crystal & system & method & remark & result \\
\hline
IrCl(CO)$_3$/SiH$_4$ thermal ALD process for Ir on Ir(111) & doses: 10 Pa for 2 s then 100 Pa for 10 s, with 5 s purges & a mean-field microkinetic model on RPBE//rev-vdW-DF2 (worse than guessing on published processes) & this model missed its lab check; the model has no sink for the precursor's carbon, so any that stays limits growth; some by-products' volatility is assumed; no growth of Ir, with solid Ir3Si5 favoured; that may be false, as this functional puts deposition too far uphill & net Ir growth per cycle (100 °C) 0.00 atoms/nm² \\
thermal ALD of IrSi on Si-terminated IrSi(011) (b < a < c setting) using IrH(PF$_3$)$_4$ followed by SiH$_4$ & doses: 10 Pa for 2 s then 100 Pa for 10 s, with 5 s purges & a mean-field microkinetic model on rev-vdW-DF2 (worse than guessing on published processes) & this model missed its lab check; growth from the precursor alone may be false; saturation is unsure, as dense layers rebuild the surface; no growth of IrSi; that may be false, as this functional puts deposition too far uphill & net Ir growth per cycle (100 °C) 0.00 atoms/nm²; net Si growth per cycle (100 °C) 0.00 atoms/nm² \\